* bare Au(111), ordered monolayer of the carboxylic acid C7H6O2 (R-COOH → RCOO* + ½ H2, R = phenyl), 4.58 molecules per nm², 2 per cell: optB88-vdW on rev-vdW-DF2 geometries (remark: this kind of calculation missed its lab check; such changes were mostly too negative; noisy by about 0.05 eV; without the herringbone reconstruction) work function difference (coated minus uncoated) -1.07 eV